DFT results

Calculations on ScLaO3 [P2/m] with GGA-PBE yield a formation energy from the elements of -3.3 eV/atom. With GGA-PBE, we obtain for GeCO4 [P4/nbm] (with the lattice vectors of SnCO4) (remark: doubtful) an average DOS within approximately ±0.4 eV of the Fermi level of 0.550 states/eV per atom.